First-principles data

According to HSE06 ΔSCF on r²SCAN+rVV10 geometries, a Cl atom (bonded to W, and to Hf of the surface) of intact adsorbed WCl6 on amorphous HfO2 with a surface OH density of 6.7 nm⁻² (adsorbed at an areal density of 0.84/nm²) (remark: not checked against measurements; one small patch, and a learned potential made the glass; at best metastable, as a reacted form is lower; a bond of the surface opens) has a Cl 2p3/2 binding energy shift relative to Cl bonded to W in gas-phase WCl6 of -3.24 eV.